DFT results

LDA gives monoclinic P21/c Hf0.5Zr0.5O2 with 6.25% cation-site La doping and 1.56% of O sites vacant for charge compensation (epitaxially strained to the (001) plane of the polar phase at -1% biaxial strain, in its own lowest-energy orientation, single Hf15Zr15La2O63 SQS) (remark: not checked against measurements) a mean static permittivity (at fixed strain) of 18.6, a static permittivity normal to the film (at fixed strain, with its long axis along the film's normal and its twofold axis in the film's plane) of 15.9, a mean optical permittivity of 5.16, a lowest principal static permittivity (at fixed strain) of 15.7, a middle principal static permittivity (at fixed strain) of 19.5 and a highest principal static permittivity (at fixed strain) of 20.5.
GGA-PBEsol gives P42/nmc-phase ZrO2 (tetragonal) (pinned to the (011) surface mesh of the polar phase at +3% biaxial strain, own lowest-energy film orientation) (remark: the same calculation in r2SCAN+rVV10 missed its lab check; the tetragonal cell is distorted, and is tetragonal only on average; linear only in small fields) a mean static permittivity (at fixed strain) of 32.9, a static permittivity normal to the film (at fixed strain, with its fourfold axis in the film's plane) of 37.1, a lowest principal static permittivity (at fixed strain) of 19.5, a middle principal static permittivity (at fixed strain) of 37.1 and a highest principal static permittivity (at fixed strain) of 42.2.
HSE gives cation-codoped polar orthorhombic HfO2 containing Sc (9.38% of cation sites) and P (9.38% of cation sites) (zero external stress, random alloy modelled by one Hf26Sc3P3O64 SQS) a mean static permittivity (at fixed strain) of 21.0, a static permittivity along the long axis a (at fixed strain) of 18.7, a static permittivity along b (at fixed strain) of 20.6 and a static permittivity along the polar axis c (at fixed strain) of 23.9.
r²SCAN+rVV10 with PBEsol's Born charges and ε∞ gives Ca-doped, O-deficient anatase TiO2 (2 Ca_Ti + 2 V_O in 8 f.u.) (lowest-energy arrangement identified, zero stress, space group P-1, ideal anatase setting with a ≤ b, monodomain, clamped (constant-strain) response at 0 K) (remark: this method missed its lab check; the anatase cell is probably only metastable; the anatase cell is partly reconstructed) a mean static permittivity of 13.7, a static permittivity along a of 13.3, a static permittivity along b of 11.4 and a static permittivity along c of 16.4.
LDA gives rutile TiO2 with 2 Al for Ti and 1 O vacancy in 16 formula units (one quasi-random cell, stress-free, space group Cm, the ideal rutile cell's axes a ≤ b, single domain at 0 K and fixed strain) (remark: the same calculation in r2SCAN+rVV10 missed its lab check; the cell is polar, so this may be a frozen ferroelectric's response; undoped rutile TiO2 comes out much too soft) a mean static permittivity of 126, a static permittivity along a of 112, a static permittivity along b of 112 and a static permittivity along c of 156.
r²SCAN gives monoclinic (P21/c) ZrO2 with C on 3.12% of the cation sites (stress-free, one quasi-random Zr31CO64 cell) a mean static permittivity (at fixed strain) of 19.3, a lowest principal static permittivity (at fixed strain) of 16.6, a middle principal static permittivity (at fixed strain) of 20.2 and a highest principal static permittivity (at fixed strain) of 21.2.
r²SCAN gives HfO2 (polar orthorhombic, Pca2_1) co-doped with La on 6.25% and Ce on 3.12% of cation sites, with charge-compensating vacancies on 1.56% of the O sublattice (zero external stress, random alloy modelled by one Hf29La2CeO63 SQS) a mean static permittivity (at fixed strain) of 23.5, a static permittivity along the long axis a (at fixed strain) of 20.8, a static permittivity along b (at fixed strain) of 24.9 and a static permittivity along the polar axis c (at fixed strain) of 24.9.
LDA gives yttrium-doped Hf0.5Zr0.5O2 in the polar Pca2_1 phase, Y on 6.25% of cation sites with compensating V_O on 1.56% of O sites (zero external stress, random alloy modelled by one Hf15Zr15Y2O63 SQS) a mean static permittivity (at fixed strain) of 22.8, a static permittivity along the long axis a (at fixed strain) of 19.9, a static permittivity along b (at fixed strain) of 24.4 and a static permittivity along the polar axis c (at fixed strain) of 24.2.
r²SCAN gives monoclinic (P21/c) Hf0.5Zr0.5O2 with Ca on 6.25% of the cation sites and compensating vacancies on 3.12% of the O sites (clamped to the polar phase's (111) plane at +2% biaxial strain, in its own lowest orientation, one quasi-random Hf15Zr15Ca2O62 cell) (remark: not checked against measurements) a mean static permittivity (at fixed strain) of 19.5, a static permittivity normal to the film (at fixed strain, with its long axis at about 55° to the film's normal, its twofold axis at about 55° to the film's normal and the normal within its obtuse angle) of 20.4, a mean optical permittivity of 4.70, a lowest principal static permittivity (at fixed strain) of 16.6, a middle principal static permittivity (at fixed strain) of 20.6 and a highest principal static permittivity (at fixed strain) of 21.4.
r²SCAN+rVV10 gives m-ZrO2 (space group P21/c) with substitutional Gd at 3.12% of cation sites and F at 1.56% of anion sites (zero external stress, random alloy modelled by one Zr31GdO63F SQS) a mean static permittivity (at fixed strain) of 19.7, a lowest principal static permittivity (at fixed strain) of 16.1, a middle principal static permittivity (at fixed strain) of 20.7 and a highest principal static permittivity (at fixed strain) of 22.1.
GGA-PBEsol gives TiO2 crystallized in the anatase phase ((101)-oriented film under +0.5% biaxial strain, space group C2/m, axes of the ideal anatase cell, single domain, 0 K, constant strain) (remark: the same calculation in r2SCAN+rVV10 missed its lab check) a mean static permittivity of 53.7, a static permittivity normal to the film of 55.9, a static permittivity along a of 60.9, a static permittivity along b of 70.4 and a static permittivity along c of 30.0.
GGA-PBEsol predicts that monoclinic P21/c ZrO2 with 3.12% cation-site Ba doping and 1.56% of O sites vacant for charge compensation (epitaxially strained to the (001) plane of the polar phase at -3% biaxial strain, in its own lowest-energy orientation, single Zr31BaO63 SQS) (remark: not checked against measurements) has a mean static permittivity (at fixed strain) of 19.7, a static permittivity normal to the film (at fixed strain, with its long axis along the film's normal and its twofold axis in the film's plane) of 17.2, a mean optical permittivity of 5.35, a lowest principal static permittivity (at fixed strain) of 16.8, a middle principal static permittivity (at fixed strain) of 20.7 and a highest principal static permittivity (at fixed strain) of 21.6.
LDA predicts that Y-doped m-Hf0.5Zr0.5O2 (space group P21/c), 6.25 cat.% Y, with 1.56% compensating and 3.12% uncompensated vacancies on the O sites (zero external stress, random alloy modelled by one Hf15Zr15Y2O61 SQS) (remark: not checked against measurements; the gap is narrow, which makes responses unsure; only r2SCAN+rVV10 found the lowest electronic state) has a mean static permittivity (at fixed strain) of 19.7, a mean optical permittivity of 5.77, a lowest principal static permittivity (at fixed strain) of 17.5, a middle principal static permittivity (at fixed strain) of 20.4 and a highest principal static permittivity (at fixed strain) of 21.1.
HSE gives monoclinic P21/c HfO2 with 18.8% cation-site Y doping and 4.69% of O sites vacant for charge compensation (zero external stress, random alloy modelled by one Hf26Y6O61 SQS) a mean static permittivity (at fixed strain) of 16.4, a lowest principal static permittivity (at fixed strain) of 14.7, a middle principal static permittivity (at fixed strain) of 16.8 and a highest principal static permittivity (at fixed strain) of 17.7.
GGA-PBEsol predicts that polar orthorhombic (Pca21) Hf0.5Zr0.5O2 with Ti on 6.25% of the cation sites ((001) growth plane, -2% biaxial strain, disorder represented by a single quasi-random Hf15Zr15Ti2O64 supercell) (remark: not checked against measurements) has a mean static permittivity (at fixed strain) of 24.2, a static permittivity normal to the film (at fixed strain) of 25.2, a mean optical permittivity of 5.49, a static permittivity along the long axis a (at fixed strain) of 21.4, a static permittivity along b (at fixed strain) of 26.0 and a static permittivity along the polar axis c (at fixed strain) of 25.2.
LDA gives Y-Ta co-doped m-Hf0.5Zr0.5O2 (P21/c), 6.25 cat% Y and 6.25 cat% Ta (epitaxially strained to the (001) plane of the polar phase at +2% biaxial strain, in its own lowest-energy orientation, single Hf14Zr14Y2Ta2O64 SQS) (remark: not checked against measurements) a mean static permittivity (at fixed strain) of 18.7, a static permittivity normal to the film (at fixed strain, with its long axis in the film's plane and its twofold axis in the film's plane) of 21.5, a mean optical permittivity of 5.13, a lowest principal static permittivity (at fixed strain) of 15.6, a middle principal static permittivity (at fixed strain) of 19.1 and a highest principal static permittivity (at fixed strain) of 21.5.